Calculated properties

Q: What does CCSD(T)-corrected RPA+rSE//r2SCAN+rVV10 give for AlMe3 adsorbed on α-cristobalite SiO2(101) with 4.9 F per nm² (coverage 0.61 per nm², intact) (remark: not checked against measurements; counts from the monomer, though the vapour can be largely dimers)?
A: The adsorption energy (negative if bound) is -0.43 eV.